Simulation summary

With r2SCAN meta-GGA, we obtain for rhombohedral MgRuF₆ [R3̄, no. 148] a pressure coefficient of the band gap dE_g/dP of 8.9 meV/GPa, a calculated volume deformation potential of the band gap a_V of -0.22 eV, a calculated volume deformation potential of the minimum direct band gap of 0.16 eV, a d(log moment)/d(log volume) of 0.01 and an incompressibility K of 24.4 GPa. With r2SCAN+rVV10, we obtain for rhombohedral SrMgBiI [R3̄m, no. 166] a principal EFG component V_zz at the Sr site of 0.36 ×10²¹ V/m², a Sr quadrupolar asymmetry parameter η_Q of 0.00, a magnitude of the Sr quadrupole coupling constant of 2.68 MHz, a highest zero-field quadrupole resonance frequency of the Sr nuclei of 0.446 MHz, a principal EFG component V_zz at the Mg site of -0.043 ×10²¹ V/m² and a Mg quadrupolar asymmetry parameter η_Q of 0.00.